{"formula": "tetragonal Mg4LaSi3", "sg": "#123", "xc": "r²SCAN", "bulk resistivity at room temperature [μΩ cm]": 30}
{"formula": "monoclinic Ba2InGa3", "sg": "#8", "xc": "GGA-PBEsol", "bulk resistivity at room temperature [μΩ cm]": 35}
{"formula": "Pt2PdSn", "sg": "P4/mmm", "xc": "r²SCAN", "bulk resistivity at room temperature [μΩ cm]": 34}
{"formula": "tetragonal BaMg2AgAl", "sg": "#107", "xc": "r²SCAN", "bulk resistivity at room temperature [μΩ cm]": 38}
{"formula": "La4Sc", "sg": "I4/m", "xc": "GGA-PBEsol", "remark": "doubtful", "bulk resistivity at room temperature [μΩ cm]": 118}
{"formula": "tetragonal Y4CNO2", "sg": "#139", "case": "on the lattice of Sc4CNO2", "xc": "GGA-PBEsol", "bulk resistivity at room temperature [μΩ cm]": 13}
{"formula": "hexagonal HfNiP", "sg": "#187", "xc": "GGA-PBEsol", "bulk resistivity at room temperature [μΩ cm]": 42}
{"formula": "hexagonal Ti4AuAsC2", "sg": "#187", "xc": "GGA-PBEsol", "bulk resistivity at room temperature [μΩ cm]": 63}
{"formula": "hexagonal Mg3CuGa2Al3", "sg": "#189", "xc": "GGA-PBEsol", "bulk resistivity at room temperature [μΩ cm]": 10}
{"formula": "trigonal Zn2Al", "sg": "#164", "xc": "r²SCAN", "bulk resistivity at room temperature [μΩ cm]": 6}
{"formula": "Cu2Au", "sg": "Immm", "case": "on the lattice of Pd2Au", "xc": "r²SCAN", "bulk resistivity at room temperature [μΩ cm]": 7}
{"formula": "hexagonal Nb2ZnC", "sg": "#194", "xc": "GGA-PBEsol", "bulk resistivity at room temperature [μΩ cm]": 51}
{"formula": "LiGaTe2", "sg": "R-3m", "xc": "GGA-PBEsol", "bulk resistivity at room temperature [μΩ cm]": 141}
{"formula": "cubic MoGe", "sg": "#198", "xc": "r²SCAN", "remark": "doubtful", "bulk resistivity at room temperature [μΩ cm]": 106}
{"formula": "cubic HfNi4Au", "sg": "#216", "xc": "r²SCAN", "bulk resistivity at room temperature [μΩ cm]": 13}
{"formula": "hexagonal ZrTaB4", "sg": "#191", "case": "1 + 1 superlattice", "xc": "GGA-PBEsol", "bulk resistivity at room temperature [μΩ cm]": 6}
{"formula": "rhombohedral BaAuZn2", "sg": "#166", "xc": "GGA-PBEsol", "bulk resistivity at room temperature [μΩ cm]": 63}
{"formula": "Rh3Pt", "sg": "Cmmm", "xc": "GGA-PBEsol", "bulk resistivity at room temperature [μΩ cm]": 6}
{"formula": "cubic WRhNi4", "sg": "#216", "xc": "GGA-PBEsol", "bulk resistivity at room temperature [μΩ cm]": 30}
{"formula": "Hf2NbAlC4", "sg": "Pmmm", "xc": "GGA-PBEsol", "bulk resistivity at room temperature [μΩ cm]": 40}
{"formula": "antiperovskite Sc3InN", "xc": "GGA-PBEsol", "bulk resistivity at room temperature [μΩ cm]": 19}
{"formula": "cubic MgIrPtZn", "sg": "#216", "xc": "GGA-PBEsol", "bulk resistivity at room temperature [μΩ cm]": 3}
{"formula": "tetragonal ScHfIr2", "sg": "#139", "xc": "GGA-PBEsol", "bulk resistivity at room temperature [μΩ cm]": 12}
{"formula": "rhombohedral Y3O", "sg": "#167", "xc": "r²SCAN", "bulk resistivity at room temperature [μΩ cm]": 78}
{"formula": "MgZr4Ag", "sg": "P4/mmm", "xc": "r²SCAN", "bulk resistivity at room temperature [μΩ cm]": 54}
{"formula": "BaPtSn3", "sg": "I4mm", "case": "on the lattice of BaPtGe3", "xc": "GGA-PBEsol", "bulk resistivity at room temperature [μΩ cm]": 16}
{"formula": "tetragonal AlSc2Hf", "sg": "#123", "xc": "r²SCAN", "bulk resistivity at room temperature [μΩ cm]": 44}
{"formula": "tetragonal Mg3Sc2Ru", "sg": "#123", "xc": "GGA-PBEsol", "bulk resistivity at room temperature [μΩ cm]": 10}
{"formula": "TaSiC2", "sg": "P63mc", "xc": "GGA-PBEsol", "bulk resistivity at room temperature [μΩ cm]": 31}
{"formula": "orthorhombic Ca2PdSi", "sg": "#38", "xc": "GGA-PBEsol", "bulk resistivity at room temperature [μΩ cm]": 35}
{"formula": "rhombohedral AgAl4Si", "sg": "#166", "xc": "r²SCAN", "bulk resistivity at room temperature [μΩ cm]": 18}
{"formula": "cubic Ag7Cu", "sg": "#225", "xc": "GGA-PBEsol", "bulk resistivity at room temperature [μΩ cm]": 2}